DFT results

KAg2PTe4 (space group I-42m) by r²SCAN -> calculated direct gap Eg,dir 0.255 eV
K₂NaInI₄ (space group P2/m), uniaxially strained by +1.5% along [010] by HISS+SOC -> calculated direct gap Eg,dir 3.645 eV